Y2O2(SO4) in C2/c by r²SCAN -> pressure coefficient of the band gap dE_g/dP 21.6 meV/GPa, calculated V(dE_g/dV) -2.84 eV, calculated derivative of the smallest direct gap with respect to ln V -2.42 eV, incompressibility K 131 GPa
C4H6Ag2F6O7S2 in P-1, No. 2 by r2SCAN+rVV10 -> energy above the convex hull 255 meV per atom, cohesion energy 4.10 eV atom⁻¹, mass per unit volume 3.10 g/cc
SrRh3Sn2 intermetallic in P6/mmm, No. 191 by r²SCAN -> E_f -0.60 eV atom⁻¹
KRbS4Sb2 in C2, No. 5 by r2SCAN+rVV10 -> mean Bader effective charge Q_B of Rb 0.81 e, mean Bader effective charge Q_B of K 0.83 e, mean Bader effective charge Q_B of Sb 1.19 e, mean Bader effective charge Q_B of S -1.00 e
ScPuO3 in Pnma by r²SCAN -> n-type DOS effective mass 2.4 m_e, 300 K effective density of conduction-band states N_C 9.2e+19 per cm³, separation between the lowest conduction band and the next one of the same spin 0.09 eV, energy offset to the CBM of the other spin channel 1.09 eV, effective mass of a hole (m*_h) 19 m_e, density-of-states mass m_d* for holes 13 m_e
Ir2PdAl3 intermetallic in P4/mmm, No. 123 by r²SCAN -> maximum ρλ over the transport axes 20.1 ×10⁻¹⁶ Ω m²
Cs2CoVSe4 (cesium cobalt vanadium selenide) in Fddd, No. 70 by r2SCAN+rVV10 shifted to the HSE06 gap -> RI (long-wavelength limit) 2.55, ion-clamped dielectric constant 6.50, refractive index at 589 nm 2.57, long-wavelength refractive-index anisotropy 0.689, optical birefringence at 589 nm 0.206, direct absorption onset at α = 1 μm⁻¹ 1.06 eV
Ag3VTe4 (silver vanadium telluride) in P-43m, No. 215 by HSE -> calculated smallest direct band-gap energy E_g,dir 1.34 eV, calculated energy gap including spin-orbit interaction 1.09 eV, calculated lowest direct bandgap including spin-orbit interaction 1.34 eV
Rh6SnSb (rhodium tin antimonide) in Fm-3m, No. 225 by r²SCAN -> absorption cross section per unit volume of a small sphere in water from 400 to 700 nm 9.3 μm²/μm³, absorption cross section per unit volume of a small sphere in water from 700 to 1350 nm 2.9 μm²/μm³
Cl5NbP4S10 in P-1, No. 2 by HSE -> calculated band gap E_g 2.04 eV
BBaLaS4 in P21/m, No. 11 by r²SCAN -> Bader volume averaged over Ba sites 26.8 Å³, Bader volume averaged over La sites 20.4 Å³, Bader volume averaged over B sites 3.9 Å³, Bader volume averaged over S sites 27.8 Å³
Na2GaCrO4 (sodium gallium chromium oxide) in P2/m, No. 10 by r2SCAN+U -> mean atomic volume 10.2 Å³ per atom